First-principles data

| Compound | Case | Method | Remark | Core-level Hf 4f7/2 binding energy (from the vacuum level of the adsorbate-free surface, calibrated to one measured line) [eV] |
|---|---|---|---|---|
| bare monoclinic HfO2(-111) | surface Hf atom (bonded to 6 O, and to C of the adsorbate; 0.9 Å below the adsorbate-free surface's top heavy atom) beside intact adsorbed AlMe2(OiPr), coverage 0.76 per nm² | HSE06 ΔSCF on r2SCAN+rVV10 geometries | its lab check passed, but had no case like this; its calibration, in a metal, may not carry over; less sure for a transition metal in a compound | 21.76 |